| compound | space group | functional | result | expt. |
|---|---|---|---|---|
| In2SnBi2 | C2/m | r2SCAN+rVV10 | density ρ 8.74 g/cc; E_hull (compound itself excluded from the hull) 124 meV per atom; E_coh 2.68 eV atom⁻¹; electronic DOS g(EF) 0.42 per eV per atom | - |
| β-SeO2 | Pmc21, #26 | r2SCAN+rVV10 | density ρ 4.41 g/cc; E_hull (compound itself excluded from the hull) -194 meV per atom; E_coh 3.55 eV atom⁻¹ | SeO2 (selenolite, tetragonal, P42/mbc): density 4.161 g/cm³ (299 K, X-ray diffraction) |